Calculated properties

NaSr4GdAg6(AsO4)6 (P-1, no. 2) by r²SCAN → formation energy from the elements -1.77 eV atom⁻¹
TeSe2 (C2, no. 5) by r²SCAN → formation energy from the elements -0.01 eV atom⁻¹
TmTi31C32 (Cm, no. 8) by r²SCAN → formation energy from the elements -0.87 eV atom⁻¹
Sc16Pt7Ge8 (Pm, no. 6) by r²SCAN → formation energy from the elements -1.08 eV atom⁻¹
Zn15SiSe6S10 (R3m, no. 160) by r2SCAN+rVV10 → formation energy from the elements -0.81 eV atom⁻¹
NaSr15Ir8Ta8O48 (I-4, no. 82) by r²SCAN → formation energy from the elements -2.64 eV atom⁻¹
CdTa3S6 (P6_322, no. 182) by r²SCAN → formation energy from the elements -1.17 eV atom⁻¹
Cu(N2)(AsF6) (P2_12_12_1, no. 19), no spin by r2SCAN+rVV10 → formation energy from the elements -1.68 eV atom⁻¹
Y2BiN (Cmcm) by r²SCAN → formation energy from the elements -1.39 eV atom⁻¹
SrCaO2 (R-3m) by r2SCAN+rVV10 → formation energy from the elements -3.13 eV atom⁻¹
CdGa2SiP4 (Pmn2_1, no. 31) by r2SCAN+rVV10 → formation energy from the elements -0.38 eV atom⁻¹
Sr4Bi2O (I4mm, no. 107) by r2SCAN+rVV10 → formation energy from the elements -1.74 eV atom⁻¹